β-Ga2O3 (space group C2/m), Ti on Ga's site next to interstitial H, charge +1, spin 1/2, on the Ga site with 6 O at a mean 2.00 Å, about C1 symmetry, nucleus: Ga with 6 O at 1.93 to 2.09 Å, 3.04 Å from the atom with the most spin by HSE06 hybrid DFT (remark: the isotropic part lacks core polarization) → ⁶⁹Ga isotropic hyperfine coupling 126 MHz, dipolar hyperfine coupling T(⁶⁹Ga) (A∥ = A_iso + 2T) 1.58 MHz
wurtzite GaN (space group P63mc), Mo on Ga's site, charge +2, spin 1/2, about Cs symmetry, nucleus: Ga with 4 N at 1.92 to 2.03 Å, 3.22 Å from the atom with the most spin, mean of 2 alike by HSE06 hybrid DFT (remark: the isotropic part lacks core polarization) → ⁶⁹Ga isotropic hyperfine coupling 72.7 MHz, dipolar hyperfine coupling T(⁶⁹Ga) (A∥ = A_iso + 2T) 4.70 MHz
GaAs (gallium arsenide), gallium–silicon defect pair (Ga(As)–Si(As)), charge +1, spin 1, about Cs symmetry, nucleus: Ga with 3 As at 2.42 to 2.45 Å and 1 Ga at 2.55 Å, 2.55 Å from the atom with the most spin, mean of 2 alike by r2SCAN on HSE06 geometries (remark: the ground state is unsure; the isotropic part lacks core polarization; in a test radical the isotropic part was over 25% off the all-electron value) → ⁶⁹Ga isotropic hyperfine coupling 40.1 MHz, dipolar hyperfine coupling T(⁶⁹Ga) (A∥ = A_iso + 2T) 27.9 MHz
GaP (gallium phosphide), chromium dopant on a gallium site (Cr(Ga)), charge -2, spin 5/2, about Td symmetry, nucleus: Ga with 4 P at 2.36 to 2.37 Å, 5.44 Å from the atom with the most spin, mean of 6 alike by r2SCAN on HSE06 geometries (remark: the isotropic part lacks core polarization; in a test radical the isotropic part was over 25% off the all-electron value) → ⁶⁹Ga isotropic hyperfine coupling 1.42 MHz, dipolar hyperfine coupling T(⁶⁹Ga) (A∥ = A_iso + 2T) 0.09 MHz
4H-silicon carbide, gallium–magnesium defect pair (Ga(Si)–Mg(Si)), 4H polytype, charge 0, spin 3/2, on the hexagonal site of Si and the quasi-cubic site of Si, about Cs symmetry, nucleus: Ga with 4 C at 1.99 Å, part of the defect, 1.99 Å from the atom with the most spin by PBEsol on HSE06 geometries (remark: the isotropic part lacks core polarization) → ⁶⁹Ga isotropic hyperfine coupling -24.9 MHz, dipolar hyperfine coupling T(⁶⁹Ga) (A∥ = A_iso + 2T) 2.54 MHz
α-Al2O3 (space group R-3c), Ga on Al's site next to a vacancy of O, charge +1, spin 1/2, about C1 symmetry, nucleus: Ga with 5 O at 1.90 to 2.06 Å, part of the defect and with the most spin by HSE06 hybrid DFT (remark: this charge is never the stable one; the isotropic part lacks core polarization) → ⁶⁹Ga isotropic hyperfine coupling 1277 MHz, dipolar hyperfine coupling T(⁶⁹Ga) (A∥ = A_iso + 2T) 56.2 MHz
ordered Hf0.5Zr0.5O2 (space group #7), gallium–hydrogen defect pair (Ga(Hf)–H(i)), polar orthorhombic phase, Hf and Zr in alternate (001) planes, charge +1, spin 1/2, about C1 symmetry, nucleus: Ga with 5 O at 1.92 to 2.01 Å and 1 H at 2.15 Å, part of the defect, 2.5 Å from the atom with the most spin by PBEsol on HSE06 geometries (remark: a lower, rearranged state exists; the isotropic part lacks core polarization) → ⁶⁹Ga isotropic hyperfine coupling -20.1 MHz, dipolar hyperfine coupling T(⁶⁹Ga) (A∥ = A_iso + 2T) 0.95 MHz